Computed values

We ran RPBE//rev-vdW-DF2 on the decomposition of HCOOH* into HCOO* and H* over Ir(211) with MeCp preadsorbed at 1.6 × 10¹⁴ cm⁻² (surface cell area 1.82 nm²) and found that its activation barrier from the adsorbed reactant is 0.17 eV and its reverse activation barrier from the separately adsorbed products is 1.36 eV.

We ran rev-vdW-DF2//r²SCAN+rVV10 on α-quartz SiO2(10-10) with 7.6 vicinal silanols per nm², after replacing 7.6 OH per nm² by Cl (1.31 nm² surface cell) and found that its shift of the vacuum level from the unmodified surface (against the potential deep in the slab) is 0.24 eV.

We ran optB88-vdW//rev-vdW-DF2 on the reaction Si3H8* → SiH3SiH2* + SiH3* on Si-terminated PtSi(011) (axes b < a < c) precovered with 6.3 Cl per nm² (1.58 nm² cell) (remark: the same calculation in rev-vdW-DF2 missed its lab check on clean surfaces' barriers; the clean surface was searched harder than the layer) and found that its energy of the transition state less that on the clean surface, both relative to the gas is 1.33 eV.

We ran hybrid DFT (HSE06) on an Se atom substituted for the As of an As dangling bond backed by one As, one Ga and one In, near the interface of Al2O3 on As-terminated In0.5Ga0.5As(001) (In0.5Ga0.5As side of interface 2 with Al2O3 (lower In0.5Ga0.5As(001) face, As-terminated), distance 1.3 Å) (remark: one site in one model) and found that its net spin moment (charge state -2) is 0.00 μB, its length of the Se atom's shortest bond, to Ga (charge state -2) is 2.388 Å and its intrinsic atomic orbital (IAO) charge of the Se atom (charge state -2) is -0.33 e.

When the reaction HN(CH3)2* → N(CH3)2* + H* on Al-terminated γ-TiAl(110) precovered with 8.8 C per nm² (surface cell area 1.37 nm²) is calculated with harmonic transition-state theory on optB88-vdW//rev-vdW-DF2 (remark: the same calculation in rev-vdW-DF2 missed its lab check on clean surfaces' barriers; the surface itself rearranges; the layer rearranges into a lower form than its reference; an adsorbed state may be short-lived; the layer has a lower arrangement that the search missed; counts from the reactant's rearranged layer; may include a further rebuilding of the surface; the layer is metastable), the log10 of the backward rate constant in s⁻¹ (300 °C, per site at unit coverages) is 1.2.

When a complex of substitutional P on the Si site and substitutional Y on the Zr site in zircon-type ZrSiO4 (charge 0, atom: P with 4 O at 1.53 to 1.55 Å, part of the defect) is calculated with HSE06 ΔSCF on r²SCAN geometries (remark: such values missed their lab check, which had only other elements), the core-level P 2p binding-energy shift (relative to P on Si's site at charge +1) is -0.42 eV.

We ran r²SCAN + transition-state theory on H_i in a-In-Si-Zn-O (In:Si:Zn = 3:1:2) (N = 145 atoms, sample 6) (remark: a learned potential made the glass; the activation energy is too high, to judge by measurements on In-Ga-Zn oxides) and found that its log10 of the defect's diffusivity in cm²/s (charge +1, at 100 °C) is -15.3, its log10 of the defect's diffusivity in cm²/s (charge +1, at 200 °C) is -12.5, its log10 of the defect's diffusivity in cm²/s (charge +1, at 300 °C) is -10.7 and its log10 of the defect's diffusivity in cm²/s (charge +1, at 400 °C) is -9.5.

We ran HSE06//r²SCAN+rVV10 on the previously adsorbate-free (110) face of rutile-structure GeO2 in which 2 bromine atoms take the place of each of 5.6 oxygen atoms per nm² (1.07 nm² surface cell) (remark: a rebuilt layer, which a real surface needn't reach; sensitive to the slab's thickness) and found that its highest occupied level of the slab's upper half (relative to vacuum) is -7.83 eV and its lowest unoccupied level of the slab's upper half (relative to vacuum) is -3.88 eV.

We ran r²SCAN+rVV10 on wurtzite AlN with O on 6.25% of the anion sites and compensating vacancies on 2.08% of the cation sites ((0001) film at -1% biaxial strain, Al47N45O3 cell, lowest unconstrained path found for polarization reversal in 48 formula units) and found that its volume per cation site (at the transition state) is 20.74 Å³, its c/a ratio (at the transition state) is 1.651 and its calculated band gap (at the transition state) is 4.07 eV.

We ran hybrid DFT (HSE06) on interstitial H in amorphous In-Ti oxide (In:Ti = 5:1) (155-atom sample no. 2, Fermi level at the conduction band minimum, against ½H2) (remark: a learned potential made the glass; not checked against measurements) and found that its formation energy at the most stable site (charge +1) is -1.31 eV, its formation energy at the most stable site (charge -1, counting only the hydride at -1) is 0.69 eV and its formation energy at the most stable site (charge -1, as a hydroxyl beside two trapped electrons) is -0.37 eV.

When an O vacancy with 2 N in place of 2 O beside it near the interface of Al2O3 on GaN(0001) (0.8 Å into the amorphous Al2O3 from interface 1, the Ga face, (0001), of GaN against Al2O3) is calculated with hybrid DFT (HSE06) (remark: one site in one model; involves a charge at which two N have bonded as N2 or its anion; the defect moves or rebonds away from this site), the net spin moment (charge state +3) is 1 μB and the largest Hirshfeld spin of one atom, on N (charge state +3) is 0.41 μB.

We ran DFT (r2SCAN) on an O atom (bonded to 3 Ga; 3.41 Å from the defect) at an O vacancy holding one H (charge +1; as H on metal; the missing O was bonded to 2 Ga and 1 Zn; nearest metals Zn at 1.6 Å, Ga at 1.7 Å, Ga at 3.1 Å, Ga at 3.1 Å and Ga at 3.3 Å) in amorphous phase of In-Ga-Zn-O with 1:4:1 cation stoichiometry (remark: not checked against measurements; a learned potential made the glass; without the cell's charged background, about 0.2 eV higher per unit of positive charge; with the core hole its sign may differ) and found that its initial-state O 1s binding-energy shift (relative to its element's mean in the defect-free film) is 0.72 eV and its initial-state O 1s binding-energy shift (relative to the same atom without the defect) is -0.17 eV.

When SiH2CH3 adsorbed on Ni/Si-terminated NiSi(010) (axes b < a < c) is calculated with rev-vdW-DF2 (remark: this method missed its lab check; a bond is so stretched that an adsorbate may be little more than its pieces; some starts fell apart, so it may be short-lived), the formation energy (against CH4(g), SiH4(g) and H2(g)) is -0.91 eV.

We ran LDA on r²SCAN+rVV10 geometries on Lu in place of Hf at the 180° domain wall on (010) in polar orthorhombic (Pca21) Hf0.5Zr0.5O2 (with the tetragonal pattern reversed and the polar layers in register, which is locally Pbca, cations ordered in planes that alternate along c, charge -1, defect at (0, 0, 0) of the non-polar parent's cell, one defect per 53 Å² of wall, wall moving with oxygen crossing the cation plane) (remark: not checked against measurements; uncorrected for its images' field, which can attract the wall) and found that its barrier for the wall to step through the defect (easier direction) is 0.834 eV, its barrier for the wall to step through the defect (harder direction) is 0.865 eV, its highest overall climb for the wall to pass the defect (easier direction) is 0.836 eV and its highest overall climb for the wall to pass the defect (harder direction) is 0.865 eV.

We ran rev-vdW-DF2 with HSE06 band edges on substitutional Mo on the Mg site in CdMg3Te4 (#215) (ordered alloy, chemical potentials referenced to the elemental phases) (remark: not checked against measurements) and found that its formation energy with Fermi level in mid gap is 4.59 eV and its most stable charge with Fermi level in mid gap is 1 e.

When a Si atom (in C3H9Si; bonded to 3 C, and to Si and Ti of the surface) of reacted SiMe3(OMe) (split into C3H9Si (on Si and Ti) and CH3O (on Ti)) on clean C54-TiSi2(001) slab (surface concentration Γ = 0.64 nm⁻²) is calculated with PBEsol ΔSCF on r²SCAN+rVV10 geometries (remark: its lab check passed, but had no case like this; the thin slab distorts; the surface is metastable, as it has a lower form; other products may be lower), the core-level Si 2p3/2 binding energy (from the Fermi level, calibrated to one measured line) is 100.15 eV and the core-level Si 2p3/2 binding-energy shift (relative to the substrate's own line) is 0.99 eV.